Within r2SCAN on HSE06 geometries, Ge on Ga's site next to a vacancy of Ga in wurtzite GaN [P63mc] (charge 0, spin 1, about C1 symmetry, nucleus: Ga with 4 N at 1.92 to 1.95 Å, 1.93 Å from the atom with the most spin) (remark: the isotropic part lacks core polarization; in a test radical the isotropic part was over 25% off the all-electron value) is found to have an A_iso(⁶⁹Ga) of -49.2 MHz and a b(⁶⁹Ga) (axial hf term, A∥ = a + 2b) of 1.51 MHz.